monoclinic Nb2WSi3Ge3 [#5] | mBEEF | theoretical band gap Eg: 0.0 eV
monoclinic CsRbK2Pd2Te4 [#5] | HSE06 | theoretical band gap Eg: 1.1 eV
monoclinic In8Sn3 [#12], (100) facet, t_film = 15.3 Å | vdW-DF | theoretical band gap Eg: 0.0 eV
CdTe [Pbca], (010) surface, 9.2 Å film | r2SCAN+rVV10 | theoretical band gap Eg: 2.1 eV; vs experiment: bulk CdTe (zinc blende, F-43m): band gap 1.47 eV (298 K)